Simulation summary

crystal & system & method & remark & result \\
\hline
aqueous Si–N hydrolysis (cluster: Si(OH)$_{3}$-NHCH$_{3}$, model for: SiCN, reagent: H2O, assisting species: H$_{3}$PO$_{4}$) & 3 extra explicit H2O, [etchant] = 1 M, associative pathway & r2SCAN-D4/SMD//B3LYP-D4 & this method missed its lab check; ωB97M-V's Si-N barriers are far below those from measured etch rates & Gibbs free energy of activation ΔG‡ at 25 °C for the greatest climb from the reactants or any previously reached minimum (whether or not on the path) 37.9 kJ/mol; log10 of the per-bond transition state theory rate in s⁻¹ at 25 °C in 1 M etchant 6.2 \\
aqueous cleavage of the B-N bond of B(OH)2-NHBH2 (a cluster model of boron nitride) by F⁻ & 3 extra explicit H2O, [etchant] = 1 M, associative pathway & PBE0-D3(BJ)/SMD//B3LYP-D4 & this method missed its lab check & largest free energy barrier at 25 °C measured from the reactants or any preceding minimum 112.6 kJ/mol; log10 of the per-bond transition state theory rate in s⁻¹ at 25 °C in 1 M etchant -6.9 \\
reaction of the SiO$_{2}$ model cluster SiF$_{3}$-OSiH$_{3}$ with OH⁻ and N(CH$_{3}$)$_{4}$⁺ in water that breaks the Si–O bond & 3 extra explicit H2O, [preassociated etchant] = 1 M, associative mechanism & r2SCAN-D4/SMD//B3LYP-D4 & this method missed its lab check & largest free energy barrier at 25 °C measured from the reactants or any preceding minimum 60.1 kJ/mol; log10 k (Eyring, per bond, k in s⁻¹, 25 °C, 1 M preassociated etchant) 2.3 \\
Si–Si bond cleavage in the silicon cluster model Si(SiH$_{3}$)F$_{2}$-SiH$_{3}$ by two HF molecules in aqueous solution & 3 extra explicit H2O, [preassociated etchant] = 1 M, associative mechanism & DLPNO-CCSD(T)/CBS//B3LYP-D4 plus ωB97M-V/SMD solvation & this method missed its lab check & largest free energy barrier at 25 °C measured from the reactants or any preceding minimum 104.1 kJ/mol; log10 k (Eyring, per bond, k in s⁻¹, 25 °C, 1 M preassociated etchant) -5.4 \\
aqueous-phase oxidation of GeH$_{3}$-H at the Ge-H bond by the HO$_{2}$⁻ anion & microsolvated by 3 additional waters, 1 mol/L etchant, concerted oxidation & PBE0-D3(BJ)/SMD//B3LYP-D4 & this method missed its lab check; ωB97M-V's barriers for Ge and SiGe are far above those from measured etch rates & largest free energy barrier at 25 °C measured from the reactants or any preceding minimum 115.1 kJ/mol; log10 of the per-bond transition state theory rate in s⁻¹ at 25 °C in 1 M etchant -7.4 \\
the aqueous cleavage of the Si-N bond of Si(NHSiH3)2(OH)-NHSiH3 (a cluster model of silicon nitride) by H2PO4⁻ & 3 further explicit waters, etchant at 1 mol/L, associative path & ωB97M-V/C-PCM//B3LYP-D4 & this method missed its lab check; ωB97M-V's Si-N barriers are far below those from measured etch rates & largest free energy barrier at 25 °C measured from the reactants or any preceding minimum 55.2 kJ/mol; log10 of the per-bond transition state theory rate in s⁻¹ at 25 °C in 1 M etchant 3.1 \\
wet-chemical step in which aqueous HF$_{2}$⁻ breaks the Si-Br bond on post-halogen-etch silicon (modeled as the cluster Si(SiH$_{3}$)$_{3}$-Br) & 3 extra explicit H2O, [etchant] = 1 M, associative pathway & LC-ωPBE-D3(BJ)/SMD//B3LYP-D4 & this method missed its lab check; rough, as its top isn't a saddle & largest free energy barrier at 25 °C measured from the reactants or any preceding minimum 50.4 kJ/mol; log10 of the per-bond transition state theory rate in s⁻¹ at 25 °C in 1 M etchant 4.0 \\
aqueous reaction Si(OH)$_{3}$-NHSiH$_{3}$ + OH⁻ (Si–N scission, SiN_x cluster model) & explicit solvation by 3 further H2O, 1 mol dm⁻³ etchant, associative mechanism as an alternative to the lowest route found & LC-ωPBE-D3(BJ)/SMD//B3LYP-D4 & this method missed its lab check; ωB97M-V's Si-N barriers are far below those from measured etch rates & largest free energy barrier at 25 °C measured from the reactants or any preceding minimum 58.9 kJ/mol \\
Si cluster model Si(SiH$_{3}$)(OH)$_{2}$-SiH$_{3}$ undergoing Si-Si oxidation by aqueous peroxyacetic acid & extra explicit H2O: 3, etchant: 1 mol/L, reaction type: multistep oxidation & ωB97M-V/C-PCM//B3LYP-D4 & this method missed its lab check & largest free energy barrier at 25 °C measured from the reactants or any preceding minimum 86.0 kJ/mol; log10 of the per-bond transition state theory rate in s⁻¹ at 25 °C in 1 M etchant -2.3 \\
B-O cleavage by aqueous OH⁻ etchant in a BF$_{2}$-OSi(OH)$_{3}$ cluster model of BSG (borosilicate glass) & 3 extra explicit H2O, [etchant] = 1 M, associative pathway & ωB97M-V/SMD//B3LYP-D4 & this method missed its lab check; rough, as its top isn't a saddle & largest free energy barrier at 25 °C measured from the reactants or any preceding minimum 95.6 kJ/mol; log10 of the per-bond transition state theory rate in s⁻¹ at 25 °C in 1 M etchant -3.9 \\
wet chemical oxidation of the In-P bond in InP (cluster model In(OH)$_{2}$(H$_{2}$O)-PH$_{2}$) by HO$_{2}$⁻ in water & extra explicit H2O: 3, etchant: 1 mol/L, reaction type: multistep oxidation & LC-ωPBE-D3(BJ)/SMD//B3LYP-D4 & this method missed its lab check; B3LYP-D4 and ωB97M-V disagree, so the saddle may be misplaced; the metal has fewer neighbors than in many solids, so may react far more easily than its film; the metal may hold too few waters; ωB97M-V's barriers on metals are below measured ones & largest free energy barrier at 25 °C measured from the reactants or any preceding minimum 131.5 kJ/mol; log10 of the per-bond transition state theory rate in s⁻¹ at 25 °C in 1 M etchant -10.2 \\
the aqueous cleavage of the Si-N bond of Si(SiH3)(NH2)2-NHSiH3 (a cluster model of silicon-rich nitride) by HF & 3 further explicit waters, etchant at 1 mol/L, an alternative to the lowest path found, associative path & r2SCAN-D4/SMD//B3LYP-D4 & this method missed its lab check; ωB97M-V's Si-N barriers are far below those from measured etch rates & largest free energy barrier at 25 °C measured from the reactants or any preceding minimum 76.8 kJ/mol \\